formula; space group; case; method; remark; result
rhombohedral Li3PS3; R3m, #160; -; evGW0+BSE; -; "binding energy of the lowest direct exciton 0.917 eV; energy of the lowest bright exciton 3.803 eV; refractive index at 589 nm with excitons 2.221"
BaZn3Ga; I4mm; -; r²SCAN; -; volume 21.9 Å³ per atom
inverse Heusler Fe2CoSi; -; -0.75% (001) biaxial strain; r²SCAN; -; computed band gap 0.00 eV
tetragonal TiIrRhSn; I-4m2, #119; -; GGA-PBEsol; -; computed band gap 0.00 eV
orthorhombic Nb2Co3NiSi4; C222, #21; -; GGA-PBEsol; -; bulk modulus 219 GPa
rhombohedral In4As3Sb; R3m, #160; -1% (0001) biaxial strain; HSE; -; computed band gap 0.00 eV
orthorhombic KLi2Bi; Pmmn, #59; -; r²SCAN; -; computed band gap 0.78 eV
cubic Sr3BiBr3; Pm-3m, #221; -; GGA-PBEsol; without LO-TO splitting; highest zone-center phonon 155 cm⁻¹
In5GaP6; C222; -; r²SCAN; -; computed smallest direct gap 1.156 eV
orthorhombic Cs2CaSe2; Ibam, #72; -; DD-PBE0; -; computed smallest direct gap 4.382 eV
rhombohedral Cu3Sn2S2; R-3m, #166; in the Pd3Sn2S2 lattice; SG4; -; computed band gap 0.00 eV
orthorhombic Ge8SiC; Imm2, #44; -; PET-OMAD-S (machine-learned potential); without LO-TO splitting; highest zone-center phonon 499 cm⁻¹